Simulation summary

We ran HSE06 hybrid DFT on Cs$_{3}$Rb$_{3}$CaCl$_{8}$ [R$\bar{3}$m] and found that its calculated energy band gap is 6.21 eV.

When C$_{10}$H$_{10}$Na$_{2}$O$_{8}$S$_{2}$ [P2$_{1}$/c] is calculated with HSE06 hybrid DFT, the calculated energy band gap is 3.75 eV.

When Rb2TbTmTe4 [P2/m] is calculated with HSE06 hybrid DFT (remark: 4f levels left out), the calculated energy band gap is 1.94 eV.

When Cs$_{2}$NiAs$_{2}$ [Cmcm] is calculated with HSE06 hybrid DFT, the calculated energy band gap is 1.53 eV.

When Ca$_{2}$YGa$_{8}$ [Immm] is calculated with r2SCAN meta-GGA, the calculated energy band gap is 0.00 eV.

When In2SnTe [I-42d] is calculated with GW (G₀W₀@HSE06), the calculated energy band gap is 0.35 eV.

When NbCrGa [Amm2] is calculated with HSE06 hybrid DFT, the calculated energy band gap is 0.00 eV.

When RbAuSe$_{2}$S [C2/c] is calculated with r²SCAN+rVV10, the calculated energy band gap is 1.55 eV.

We ran HSE06 hybrid DFT on C$_{30}$H$_{26}$N$_{12}$S$_{2}$ [P$\bar{1}$] and found that its calculated energy band gap is 1.16 eV.

We ran HSE06 hybrid DFT on FeRh$_{2}$Pd [P4/mmm] and found that its calculated energy band gap is 0.00 eV.

When Ba$_{3}$TiTa$_{4}$O$_{15}$ [Pc] is calculated with HSE06 hybrid DFT, the calculated energy band gap is 3.89 eV.

We ran HSE06 hybrid DFT on NaNiPuSe3 [Cmcm] and found that its calculated energy band gap is 0.14 eV.